[r²SCAN] SrMoWS6 in C2/m (remark: doubtful): mh* (harmonic average over directions) = 0.723 m0
[vdW-DF] KCdGeO3F in P-6m2 (remark: doubtful): mh* (harmonic average over directions) = 3.175 m0